Calculated properties

## ferroelectric orthorhombic hafnium(IV) oxide, W substituting for Hf (W_Hf), total magnetic moment 1 μB for q = +1 and 2 μB for q = 0
DD-r²SCAN results
remark: such barriers missed their lab check, and real ones can be far lower
classical thermal barrier for electron capture from the 1D configuration-coordinate model, starting charge state +1: 1.28 eV
Marcus activation energy for electron capture by the defect in charge state +1: 1.22 eV
Marcus activation energy for hole capture by the defect in charge state 0: 1.85 eV